Calculated properties

PBEsol ΔSCF on r²SCAN+rVV10 geometries predicts that a surface Ru atom (bonded to 6 Al and 4 Ru, and to S of the adsorbate; 0.2 Å above the adsorbate-free surface's top heavy atom) beside intact adsorbed thiophene on pristine RuAl(110) (adsorbed at an areal density of 1.00/nm²) (remark: its lab check passed, but had no case like this; at best metastable, as a reacted form is lower) has a binding energy offset of the ruthenium 3d5/2 photoemission peak from the substrate's own peak of 0.21 eV.